Computed values

1. RbIBr2 (C2/m): PET-OMat-S (machine-learned potential) atomic volume 41 A^3/atom
2. La2AlInO2 (P4mm): GGA-PBEsol atomic volume 22 A^3/atom